First-principles data

Task: estimate the DFT-PBEsol result for ScTiAs (P4/nmm, #129).
Answer: formation energy -1.07 eV per atom

Measurements on Bi2O3 (P21/c) find a formation enthalpy of -573.9 kJ/mol.
Task: estimate the hybrid DFT (HSE06) result for HP-bismuth oxide.
Answer: formation energy -1.06 eV per atom

Q: What does DFT (r2SCAN) give for Mg5ZnO6 (C2/m)?
A: The formation energy is -2.73 eV per atom.

Q: What does r2SCAN+rVV10 give for BiNiSe (F-43m, #216)?
A: The formation energy is 0.03 eV per atom.